Simulation summary

Crystal  Symmetry  System  Functional  Result
BaSn3O4  P-62c  carriers: holes  full matrix elements in PBEsol, on HSE06's bands  mobility of holes computed using the full matrix elements 21 cm² V⁻¹ s⁻¹
Mg2CdZnO4  I-42m  (102) surface  r²SCAN  surface energy σ 1.2 J/m2
Sr3Mg7Ga4(1 1 2)  C2/m  -  r²SCAN  electron work function 3.4 eV
Pd8In2As  P4/mmm  (001) surface  r²SCAN  surface energy σ 1.4 J/m2